Calculated properties

Formula & Symmetry & System & Functional & Remark & Result \\
\hline
Ag$_{4}$SO & P$\bar{4}$3m, #215 & N$_{O}$ center, 1 in 4 & PBE & - & unit cell dimension a 5.096 Å; ⟨d⟩ from the doped site to its 4 NNs 2.032 Å; volume change per atom -0.832 % \\
half-Heusler FeTaSb (110) surface & F$\bar{4}$3m, #216 & 10.5 Å film & WC & doubtful: it includes the strain energy of another functional's geometry & specific surface energy 2.41 J/m² \\
hexagonal rhenium diboride (10$\bar{1}$0) surface & - & 7.6 Å film & PBE & - & specific surface energy 3.19 J/m² \\
hafnium orthosilicate (10$\bar{1}$0) surface & P6$_{3}$mc, #186 & 5.1 Å film & PBE & - & ionization energy 7.60 eV \\
Hf2Pd & I4/mmm & - & PBEsol & - & DOS near E$_{F}$ (about ±0.4 eV) 0.640 states/eV per atom \\
Ga$_{4}$CaO$_{7}$ & C2/c, #15 & - & PBE & - & unit cell dimension a 13.27 Å; b 9.223 Å; cell length c 5.681 Å; volumetric mass density 4.250 g/cm³; average nearest-neighbor distance 1.890 Å; β angle of the conventional unit cell 104.5 degrees \\
Sb4SeTe5 & C2/m & (010) surface, 4.2 Å film & PBE & - & electron affinity χ 3.36 eV \\
Ge$_{3}$STe$_{2}$ (010) surface & Cm, #8 & 4.0 Å film & HSE06 & - & theoretical bandgap 1.19 eV \\